{"formula": "yttrium orthoscandate", "sg": "P6₃cm", "case": "absolute temperature 600 K", "xc": "r2SCAN", "cubic forces at classical thermal displacements percent of harmonic": 21, "four phonon percent of heat carrying phonons scattering": 7, "tunnelling percent of conductivity": 16}
{"formula": "hexagonal lithium cadmium borate", "xc": "r2SCAN", "formation energy [eV/atom]": -2.15}
{"formula": "SnGeTe2", "sg": "R-3m", "xc": "r²SCAN+rVV10", "formation energy [eV/atom]": -0.14}
{"formula": "NiSi64", "sg": "P-43m", "case": "electrons", "xc": "r²SCAN+SOC", "remark": "The undoped crystal's own electrons and holes change the coefficient by 10 μV/K or more up to 10¹⁸ per cm³ at 600 K and up to 10¹⁹ at 900 K, and the second set's often at heavier doping and lower temperature too. Those values hang on the gap, and on giving electrons and holes the same relaxation time. HSE06 gives these bands a gap of 0.98 eV", "highest power factor over relaxation time (with a coefficient of at least 100 microvolt per K, 300 K) [×10¹⁰ W/(m K² s)]": 6.1, "highest power factor over relaxation time (with a coefficient of at least 100 microvolt per K, 600 K) [×10¹⁰ W/(m K² s)]": 15}
{"formula": "BaCuF5", "sg": "Immm", "case": "at 300 K", "xc": "r2SCAN", "lattice thermal conductivity within one 100 nm grain (a) [W/(m K)]": 1.1, "lattice thermal conductivity within one 100 nm grain (b) [W/(m K)]": 1.7, "lattice thermal conductivity within one 100 nm grain (c) [W/(m K)]": 0.86}
{"formula": "orthorhombic-I zirconium oxide", "sg": "Pbca", "case": "p-type transport", "xc": "r²SCAN+SOC", "highest power factor over relaxation time (300 K) [×10¹⁰ W/(m K² s)]": 13, "highest power factor over relaxation time (600 K) [×10¹⁰ W/(m K² s)]": 24, "highest power factor over relaxation time (900 K) [×10¹⁰ W/(m K² s)]": 32}
{"formula": "scandium orthotantalate", "sg": "P2₁/c", "xc": "r2SCAN", "mean on site force constant (Sc) [N/m]": 227, "mean on site force constant (Ta) [N/m]": 460, "mean on site force constant (O) [N/m]": 221}
{"formula": "germanium(IV) nitride", "sg": "I4̄3d", "case": "absolute temperature 600 K", "xc": "r2SCAN", "isotopically pure lattice thermal conductivity [W/(m K)]": 41, "isochoric heat capacity [MJ/(m³ K)]": 3.23, "heat capacity weighted anharmonic linewidth percent of frequency": 0.46, "cubic forces at classical thermal displacements percent of harmonic": 17}
{"formula": "Cu2ZnSiTeSe3", "sg": "Cm", "xc": "r2SCAN", "mean phonon frequency (Cu) [cm-1]": 123, "mean phonon frequency (Zn) [cm-1]": 134, "mean phonon frequency (Si) [cm-1]": 334, "mean phonon frequency (Te) [cm-1]": 124, "mean phonon frequency (Se) [cm-1]": 159}
{"formula": "MnGaAlSe₄", "sg": "I4̄", "xc": "HSE06", "electronic permittivity": 5.81, "refractive index": 2.41, "birefringence": 0.009, "reflectance below the gap": 0.171, "electronic polarisability [Å³ per formula unit]": 25.4}
{"formula": "SrAg₅", "sg": "P6/mmm", "xc": "r2SCAN", "remark": "without LO-TO splitting", "highest zone-center phonon [cm-1]": 183}
{"formula": "Ba₄Ga₄SnSe₁₂", "sg": "P4̄2₁c", "case": "absolute temperature 600 K", "xc": "r²SCAN+rVV10", "lattice thermal conductivity (a) [W/(m K)]": 0.47, "lattice thermal conductivity (b) [W/(m K)]": 0.47, "lattice thermal conductivity (c) [W/(m K)]": 0.72}